Simulation summary

InGaSb2 [P3m1], -1% biaxial strain in the (0001) plane; DFT-PBEsol; energy relative to the unstrained cell 2.454 meV/atom; mean in-plane stress, positive in tension -1.067 GPa